Simulation summary

crystal; space group; theory; result
CuTa2O6; Imm2; r2SCAN+U; largest spin moment within a sphere 0.70 μB
KGdGeSe4; P21; r2SCAN+rVV10; "largest spin moment within a sphere 7.00 μB; mean spin splitting in the top 1 eV of filled states 0.009 eV; mean spin splitting in the bottom 1 eV of empty states 0.006 eV; best other order less best altermagnet 0.0 meV per magnetic atom"
Cs3Sc3NpS8; R-3m; r2SCAN+rVV10; largest spin moment within a sphere 2.91 μB
BaLaCrO4; I4mm; r2SCAN+U; largest spin moment within a sphere 2.37 μB
Pb2Mo(PO4)(P2O7); P21/c; r2SCAN+U; "largest spin moment within a sphere 1.76 μB; best other order less best altermagnet -1.7 meV per magnetic atom"
KFeNpN3; P-1; DFT-r2SCAN; largest spin moment within a sphere 2.45 μB
CaLa2Co2; Cmmm; DFT-r2SCAN; largest spin moment within a sphere 1.58 μB
V8Cr2Mn; C2/m; DFT-r2SCAN; largest spin moment within a sphere 1.17 μB
MnPd7Ge2; I4/mmm; DFT-r2SCAN; largest spin moment within a sphere 4.27 μB
Pb2MnSnCl8; P2/m; r2SCAN+U+rVV10; largest spin moment within a sphere 4.50 μB
Cu2MnSnTeSe3; Cm; r2SCAN+rVV10; largest spin moment within a sphere 4.23 μB
SrNiScSe3; Cmcm; DFT-r2SCAN; largest spin moment within a sphere 0.83 μB